Calculated properties

F⁻ + TaF2(NH2) dissociation channel of isolated TaF3(NH2)⁻ | ωB97M-V//ωB97X-D3(BJ) (remark: not checked against measurements) | fragmentation energy at 0 K: 3.87 eV
Br⁻ + ZnI dissociation channel of isolated ZnBrI⁻ | ωB97M-V//ωB97X-D3(BJ) (remark: not checked against measurements) | fragmentation energy at 0 K: 1.78 eV
TiF4⁻ + PH3 dissociation channel of gas-phase TiF4(PH3)⁻ (a loose complex of fragments) | ωB97M-V//ωB97X-D3(BJ) (remark: not checked against measurements) | fragmentation energy at 0 K: 0.16 eV
gas-phase reaction AlCl2(OH2)⁻ (weakly bound complex) → AlCl(OH2) + Cl⁻ | ωB97M-V//ωB97X-D3(BJ) (remark: not checked against measurements) | fragmentation energy at 0 K: 1.81 eV
the gas-phase dissociation NbCl5(OH2)⁻ → NbCl4(OH2)⁻ + Cl | ωB97M-V//ωB97X-D3(BJ) (remark: not checked against measurements) | fragmentation energy at 0 K: 3.47 eV
gas-phase dissociation AlCl2(NMe3)⁻ → AlCl(NMe3) + Cl⁻ | ωB97M-V//ωB97X-D3(BJ) (remark: not checked against measurements) | fragmentation energy at 0 K: 1.47 eV
reaction WCl2⁺(g) → WCl⁺(g) + Cl(g) | ωB97M-V//ωB97X-D3(BJ) (remark: not checked against measurements) | fragmentation energy at 0 K: 4.43 eV
gas-phase dissociation Zr(OEt)2⁺ → Zr(OEt) + OEt⁺ (rearranged) | ωB97M-V//ωB97X-D3(BJ) (remark: not checked against measurements) | fragmentation energy at 0 K: 5.43 eV
reaction CFClBrI⁺(g) → CFClI⁺(g) + Br(g) | ωB97M-V//ωB97X-D3(BJ) (remark: not checked against measurements) | fragmentation energy at 0 K: 0.55 eV
gas-phase dissociation GaCl2(Me-amd)⁻ (rearranged) → GaCl(Me-amd)⁻ + Cl, Me-amd: N,N'-dimethylacetamidinato | ωB97M-V//ωB97X-D3(BJ) (remark: not checked against measurements) | fragmentation energy at 0 K: 3.02 eV
the gas-phase dissociation As(SiH3)2⁺ (rearranged) → As(SiH3)⁺ (rearranged) + SiH3 | ωB97M-V//ωB97X-D3(BJ) (remark: not checked against measurements) | fragmentation energy at 0 K: 3.02 eV
the gas-phase dissociation CFI⁻ → CF + I⁻ | ωB97M-V//ωB97X-D3(BJ) (remark: not checked against measurements) | fragmentation energy at 0 K: 0.51 eV
gas-phase dissociation InMe2(SiCl3)⁻ → InMe2⁻ + SiCl3 | ωB97M-V//ωB97X-D3(BJ) (remark: not checked against measurements) | fragmentation energy at 0 K: 2.93 eV
Rh(SiH3)(CO)4⁻(g) → Rh(CO)4⁻(g) + SiH3(g) | ωB97M-V//ωB97X-D3(BJ) (remark: not checked against measurements; far from the other functionals) | fragmentation energy at 0 K: 1.03 eV
gas-phase fragmentation of precursor ion In(SiCl3)Cl2⁺ to product ion InCl2⁺ and neutral SiCl3 | ωB97M-V//ωB97X-D3(BJ) (remark: not checked against measurements) | fragmentation energy at 0 K: 1.05 eV
gas-phase dissociation SiCl2(thf)⁺ → SiCl(thf) + Cl⁺, thf: tetrahydrofuran | ωB97M-V//ωB97X-D3(BJ) (remark: not checked against measurements) | fragmentation energy at 0 K: 10.04 eV